a vacuum-separated Hf0.5Zr0.5O2 (101) slab containing 6 cation planes and constructed from the tetragonal structure (space group P42/nmc) (indexed on a 3.6 × 3.6 × 5.2 Å cell, Hf and Zr in alternate planes, with 2 H2O taken up on each face, doped with 2 Gd for Hf and 1 O vacancy per 45 Å² cell, dopants in the middle layers) was studied in r2SCAN on r2SCAN+rVV10 geometries (remark: not checked against measurements), where its solution energy relative to bixbyite Gd2O3 and monoclinic HfO2 equals -0.305 eV per Gd.